| compound | symmetry | theory | result |
|---|---|---|---|
| Co2 Ga2 Y1 | No. 129 | PBEsol | ΔH_f -0.43 eV per atom |
| B2 Fe1 Nb2 | No. 127 | PBEsol+DMFT | largest paramagnetic-state d-shell local moment at long times 1.485 Bohr magnetons; largest instantaneous d-shell magnetic moment 2.124 Bohr magnetons |